Computed values

Q: What does vdW-DF2 give for ordered Ta0.5Nb0.5As (space group Imm2) (-2.4% (001) biaxial strain)?
A: The atomic volume is 19 Å³/atom.

Q: What does DFT-r2SCAN give for YAlGeO5 (space group Pbam) (+3% (010) biaxial strain)?
A: The atomic volume is 11 Å³/atom.